| compound | space group | theory | plasma frequency [eV] | rms Fermi velocity [×10⁵ m/s] | resistivity times mean free path [×10⁻¹⁶ Ω m²] | lowest plasma frequency [eV] | highest plasma frequency [eV] | resistivity times mean free path along best axis [×10⁻¹⁶ Ω m²] |
|---|---|---|---|---|---|---|---|---|
| HfPd6Ga | P4/mmm | r²SCAN | 3.64 | 4.86 | 21.7 | 3.40 | 3.75 | 21.6 |
| Sr2AgHg | Amm2 | r²SCAN | 3.78 | 5.19 | 20.2 | 3.38 | 4.29 | 17.2 |
| Cu3InS4 | I-42m | r²SCAN | 3.58 | 3.50 | 15.0 | 3.42 | 3.87 | 13.3 |
| Y5MgRu4 | P4/mmm | r²SCAN | 4.86 | 5.66 | 12.5 | 4.81 | 4.97 | 11.8 |